[GGA-PBE] Pd₆GeSi₂ (P31m), Au_Pd (11-fold site), substitution level 1/18: D(E) averaged from about 0.4 eV below to about 0.4 eV above EF = 0.178 states/eV per atom